Calculated properties

crystal; space group; case; functional; remark; surface energy [J/m2]
TaVGe; P4/nmm; (100) surface, 5.4 Å film; r2SCAN; -; 2.61
Pd5Au(010) slab; C2/m; 16.6 Å film; optB88-vdW; doubtful: it includes the strain energy of another functional's geometry; 1.85
Ba4N2HBr(11-20) slab; R-3m; 6.0 Å film; HISS; doubtful: it includes the strain energy of another functional's geometry; 0.58
Mn3B4(100) slab; Immm; 4.4 Å film; HSE06; doubtful: it includes the strain energy of another functional's geometry; 2.61
MgNi3(0001) slab; P63/mmc; 6.2 Å film; SOGGA; doubtful: it includes the strain energy of another functional's geometry; 1.93
MgTi2Mo; P4/mmm; (110) surface, 6.8 Å film; r2SCAN; -; 1.92
double perovskite Ca2FeReO6(010) slab; -; 11.1 Å film; PBEsol; doubtful; 1.17
RbLi2AcBi2(11-20) slab; P-3m1; 7.3 Å film; HSE06; -; 0.55